Q: What does GGA-PBEsol give for SnC (P63mc) (remark: doubtful)?
A: The relative permittivity εr (electronic contribution, averaged over directions) is 10.77 and the long-wavelength index of refraction (isotropic average) is 3.281.

Task: estimate the GGA-PBEsol result for ScAs (F4̄3m, no. 216).
Answer: relative permittivity εr (electronic contribution, averaged over directions) 8.801, long-wavelength index of refraction (isotropic average) 2.967 and birefringence (ne − no) 0.000